GaAs (F-43m) at a substitutional Mn doping level of 6.9×10²⁰ cm⁻³ (Ga-site dopant fraction x = 3.12%), periodic array of neutral dopants, at the undoped r2SCAN lattice, a competing form, site symmetry -43m by r²SCAN (remark: not checked against measurements) -> energy relative to the preferred form with site symmetry -43m 1.65 eV, mean nearest-neighbor distance of Mn 2.326 Å, displacement of Mn from the lattice site 0.00 Å